Computed values

At the r2SCAN meta-GGA level, a P interstitial defect (Pᵢ) in ZrSi₂ (zirconium disilicide) (space group Cmcm) (alternative low-energy site, P replacing and ejecting Si, coordinated by 3 Si and 4 Zr, displaced Si host atoms, 0.36 Å from closest ideal Si position) shows a P vibrational energy ħω (lowest of three modes, frozen host lattice) of 28 meV, an energy quantum of the second-highest of the three localised phosphorus vibrations with the host held fixed of 29 meV and a highest vibrational mode energy ħω of P (host atoms fixed) of 41 meV.